Computed values

With DFT-PBEsol, we obtain for the (110) surface of HfPtNiIn [F-43m] (6.8 Å film) a specific surface energy of 1.57 J/m2.

With DFT (LDA), we obtain for an YPtPdIn(110) slab [F-43m] (thickness t = 11.8 Å) a D(E) averaged from about 0.2 eV below to about 0.2 eV above E<sub>F</sub> of 0.550 states/eV per atom.

Calculations on the (001) surface of CuP2 [P21/c] (13.7 Å film) with HSE06+D3(BJ) yield an electron affinity χ of 5.20 eV.

With DFT-r2SCAN, we obtain for the Mo<sub>Na</sub><sup>×</sup> defect (site 2 of 2) in NaMoO<sub>2</sub> [P-1] (relative to the pure elements, supercell of 32 atoms) a formation energy of 6.88 eV.

Calculations on Sn<sub>2</sub>Ge<sub>2</sub>S<sub>3</sub>Se<sub>5</sub> [Pm] with r²SCAN+D3(BJ) (remark: doubtful) yield a direction-averaged hole mass m<sub>h</sub> (harmonic mean) of 0.472 m₀.

With r²SCAN+SOC, we obtain for LaMo<sub>11</sub>Ir<sub>4</sub> [P1] (well-separated dopants) (remark: doubtful: the cells may differ in a second way, such as a distortion that only some of them made, so their differences needn't come from the stated change) a D(E) averaged from about 0.4 eV below to about 0.4 eV above E<sub>F</sub> of 0.941 states/eV per atom.

Calculations on La<sub>2</sub>PdCu<sub>3</sub>Sn<sub>4</sub> [C222] with optB88-vdW yield a D(E) averaged from about 0.4 eV below to about 0.4 eV above E<sub>F</sub> of 0.433 states/eV per atom.

With DFT (LDA), we obtain for a PdPtGe(100) slab [I-4m2] (thickness t = 9.9 Å) a computed energy gap of 0.00 eV.

Calculations on the (100) surface of MgLaPdSi2 [I-4m2] (6.3 Å film) with DFT-PBEsol yield a specific surface energy of 1.54 J/m2.

With DFT-HSE06, we obtain for a SrAg<sub>2</sub>Zn(11-20) slab [R-3m] (thickness t = 4.5 Å) an E<sub>vac</sub> − E<sub>F</sub> of 3.46 eV.

With DFT-HSE06, we obtain for MgY<sub>2</sub>SiO<sub>6</sub> [R-3] a computed maximum gap around the Fermi energy of 6.908 eV and a computed electronic gap between occupied and empty levels of 6.908 eV.

Calculations on BaPd<sub>2</sub>Au<sub>4</sub> [I4/mmm] with DFT-PBEsol yield a cell volume per atom of 19.2 Å3/atom.

Calculations on a K<sub>3</sub>BP<sub>2</sub>(110) slab [C2/c] (thickness t = 6.2 Å) with DFT-HSE06 yield a computed energy gap of 1.83 eV.

Calculations on ScAuIn [P6<sub>3</sub>/mmc] with DFT-HSE06 yield a computed energy gap of 0.00 eV.

Calculations on a (101) film of Fe8N (about 8 Å thick) with DFT-HSE06 yield a D(E) averaged from about 0.2 eV below to about 0.2 eV above E<sub>F</sub> of 0.323 states/eV per atom, a DOS spin polarization near E<sub>F</sub> of -44.93 % and a largest on-site spin moment of 3.180 μ_B.

With vdW-DF-cx, we obtain for an AuCu<sub>5</sub>Sn<sub>6</sub>(11-20) slab [R-3] (thickness t = 7.2 Å) (remark: doubtful) a D(E) averaged from about 0.2 eV below to about 0.2 eV above E<sub>F</sub> of 0.625 states/eV per atom.